DFT results

formula & system & functional & lower bound on ν$_{imag}$ at the transition state [cm⁻¹] \\
\hline
α-cristobalite SiO2(101) with 4.9 single silanols per nm² & reaction O-SbBr2* + H2O → O-SbBr(OH)* + HBr (co-reactant's ligand exchange; following O-H* + SbBr3 → O-SbBr2* + HBr; the grafted Sb is bonded to one O of the surface), 1.63 nm² cell & r2SCAN+rVV10 & 25 \\